First-principles data

1. Sc3MnC4 [Immm]: PBEsol net moment 0.00 μB per atom
2. Fe21Al9O40 [C2]: r²SCAN+U net moment 0.30 μB per atom
3. Cu2MgSiTe3S [Cm]: r²SCAN+rVV10 net moment 0.00 μB per atom
4. CrIrPt2 [P4/mmm]: r²SCAN net moment 0.63 μB per atom
5. TaNbOs6Ir2 [C2]: r²SCAN net moment 0.00 μB per atom
6. CoBSe3 [C2/m]: r²SCAN+rVV10 net moment 0.07 μB per atom
7. MnTiO4 [I41md]: r²SCAN+U net moment 0.00 μB per atom
8. CsTlFe2O4 [P1]: r²SCAN+rVV10 net moment 0.00 μB per atom
9. BeNiScO4 [Pnma]: r²SCAN+U (remark: the magnetic order is undecided) net moment 0.14 μB per atom
10. NiSbO3 [R-3]: r²SCAN+U net moment 0.00 μB per atom
11. SrCO3 [P62]: r²SCAN net moment 0.00 μB per atom
12. AlSiNSeF2 [Cc]: r²SCAN+rVV10 net moment 0.00 μB per atom
13. Li5AsO [C2/m]: r²SCAN+rVV10 net moment 0.00 μB per atom
14. Heusler Co2MnSi [Fm-3m]: r²SCAN net moment 1.25 μB per atom [lab value: saturation moment per atom = 1.25 μB (L2_1 Heusler)]
15. Y2HfSi [P42/n]: r²SCAN (remark: the magnetic order is undecided) net moment 0.32 μB per atom
16. Nb2In [P-3m1]: r²SCAN net moment 0.00 μB per atom
17. LiCuO2 [C2/m]: r²SCAN+U net moment 0.00 μB per atom
18. Fe3GaAl2 [C2/m]: r²SCAN net moment 0.00 μB per atom
19. MoPt3P5 [Pca21]: r²SCAN+rVV10 net moment 0.00 μB per atom
20. HfGe2N4 [P-3m1]: r²SCAN net moment 0.00 μB per atom
21. CuGeO3 [Pbcm]: r²SCAN+U net moment 0.00 μB per atom
22. NaTmZnWO6 [P21]: r²SCANh (remark: 4f moments left out) net moment 0.00 μB per atom
23. K3CoTa4Si2O17 [C2/m]: r²SCAN net moment 0.00 μB per atom
24. MnP-type CoAs: r²SCAN net moment 0.17 μB per atom